According to HSE06, Cs₂P₂SO₅ in #44 (remark: doubtful: the cell and its end members may not have kept one structure) has an energy of mixing from CsPS3 and CsPO3 in the Immm structure of 41.17 meV/atom.